Simulation summary

Calculations on VCa$_{2}$O$_{4}$ (I4/mmm) with SevenNet-l3i5 (machine-learned potential) (remark: without LO-TO splitting) yield a maximum zone-center phonon frequency (no LO-TO splitting) of 598 cm⁻¹.
With rVV10, we obtain for SnTaSSe$_{3}$ (P3m1) (strained +3% in shear between [11$\bar{2}$0] and [1$\bar{1}$00]) (remark: without LO-TO splitting) a maximum zone-center phonon frequency (no LO-TO splitting) of 302 cm⁻¹.
Calculations on BiY$_{2}$O$_{2}$ (I4/mmm) (+2.4% isotropic strain within the (100) plane) with GGA-PBEsol (remark: without LO-TO splitting) yield a maximum zone-center phonon frequency (no LO-TO splitting) of 531 cm⁻¹.
With MACE-MPA-0 (machine-learned potential), we obtain for BiYSr$_{2}$O$_{6}$ (C2/m) (remark: without LO-TO splitting) a maximum zone-center phonon frequency (no LO-TO splitting) of 653 cm⁻¹.
Calculations on SiSSe (Ima2) (at 8 GPa) with HSE06+D3 (remark: without LO-TO splitting) yield a maximum zone-center phonon frequency (no LO-TO splitting) of 623 cm⁻¹.
Calculations on SnTe (Cmcm) with HSE06+D3(BJ) (remark: without LO-TO splitting) yield a maximum zone-center phonon frequency (no LO-TO splitting) of 214 cm⁻¹.
With N12, we obtain for Li2Ag2SeTe (P-6m2) (remark: without LO-TO splitting) a maximum zone-center phonon frequency (no LO-TO splitting) of 309 cm⁻¹.
Calculations on NbAlSr$_{2}$O$_{6}$ (I4/m) with MACE-MPA-0+D3(BJ) (machine-learned potential) (remark: without LO-TO splitting) yield a maximum zone-center phonon frequency (no LO-TO splitting) of 818 cm⁻¹.
With GGA-PBEsol, we obtain for Ti$_{5}$Te (Cmmm) (pressurized to 16 GPa) (remark: without LO-TO splitting) a maximum zone-center phonon frequency (no LO-TO splitting) of 306 cm⁻¹.
With MACE-MPA-0+D3(BJ) (machine-learned potential), we obtain for ordered Mg$_{0.4}$Zn$_{0.6}$Se$_{0.6}$Te$_{0.4}$ (R3m) (remark: without LO-TO splitting) a maximum zone-center phonon frequency (no LO-TO splitting) of 306 cm⁻¹.
Calculations on L12 AgPt$_{3}$ (Pm$\bar{3}$m) (+2% [110] uniaxial strain) with HSE (remark: without LO-TO splitting) yield a maximum zone-center phonon frequency (no LO-TO splitting) of 203 cm⁻¹.
With GFN1-xTB (tight binding), we obtain for In$_{3}$BP$_{3}$As (R3m) (remark: without LO-TO splitting) a maximum zone-center phonon frequency (no LO-TO splitting) of 644 cm⁻¹.
With r²SCAN+D3(BJ), we obtain for Hf2Zr2S3Se5 (P3m1) (+3% biaxial strain in the (0001) plane) (remark: without LO-TO splitting) a maximum zone-center phonon frequency (no LO-TO splitting) of 305 cm⁻¹.
With r²SCAN, we obtain for L12-ordered PtFe$_{3}$ ((111) plane strained biaxially by +3%, remaining dimensions unchanged) (remark: without LO-TO splitting) a maximum zone-center phonon frequency (no LO-TO splitting) of 250 cm⁻¹.
With PET-OMat-S (machine-learned potential), we obtain for Pt$_{2}$Nb$_{2}$Ca (I4/mmm) (remark: without LO-TO splitting) a maximum zone-center phonon frequency (no LO-TO splitting) of 199 cm⁻¹.
With r²SCAN, we obtain for HfSeH$_{2}$ (R3m) (-1.5% isotropic strain within the (0001) plane) (remark: without LO-TO splitting) a maximum zone-center phonon frequency (no LO-TO splitting) of 1466 cm⁻¹.